Compound, Symmetry, System, Method, Remark, Result, observed
Ti₂O, -, "film with its surfaces parallel to the (101̄1) planes, about 11 Å thick, with Co for the outermost Ti", DFT (r2SCAN), -, density of states within about 0.2 eV of the Fermi level 0.446 states/eV per atom, -
WC-type MoP(112̄0) surface, -, 4.9 Å film, PW91, -, work function 4.80 eV, -
rhombohedral K₄BePAs(112̄0) surface, R3m, 14.2 Å film, DFT (PBE), -, ionization energy 2.72 eV, -
monoclinic GaAlN₂, Pm, "C replacing N (site 3 of 8), 12.5% C", PBEsol+D3, -, calculated widest gap near the Fermi level 1.446 eV; calculated gap between filled and empty levels 0.000 eV, -
MgZnF4, Cmmm, "neutral Zn vacancy, under -2% of biaxial strain in the (001) plane ({001} on the underlying tetragonal axes), 24-atom cell", DFT (PBE), -, net spin moment of the cell 2 μB; largest spin moment on one atom 0.300 μB, -
3C-SiC(110) surface, F4̄3m, "10.8 Å film, hydrogen-capped", DFT (LDA), -, ionization energy 5.25 eV, -
rhombohedral NaLi₃Sb₂Nb₂O₁₂, R3, -, MACE-MPA-0 (machine-learned potential), -, bulk modulus 124 GPa, -
monoclinic MnZn₄Se₅, Cm, "Ga replacing Zn (site 1 of 4), 1 in 12", DFT (PBE), "doubtful: the moment doesn't fit the electron count, so bands are partly filled on this k-mesh", net spin moment of the cell 14.12 μB; largest spin moment on one atom 4.130 μB, -
hcp Fe(0001) surface, P6₃/mmc, 3.8 Å film, DFT (LDA), doubtful, mean distance to the nearest neighbour 2.246 Å; distance between the film's outermost nuclei 1.765 Å; shortest distance between two atoms 2.246 Å, -
orthorhombic W₂Mo₂Ge₃Si₅, Amm2, -, DFT (PBEsol), -, density of states within about 0.4 eV of the Fermi level 0.170 states/eV per atom, -
monoclinic Al₄P₂AsSb, Pm, "Ge replacing As, 1 in 4", DFT (r2SCAN), doubtful, substitution energy 1.77 eV, -
β-Si₃N₄(0001) surface, P6₃/m, 5.8 Å film, SCAN, doubtful: it includes the strain energy of another functional's geometry, surface energy 2.92 J/m2, Si3N4 (phase not stated): mean surface energy 1.8 J/m² (clean powder surface)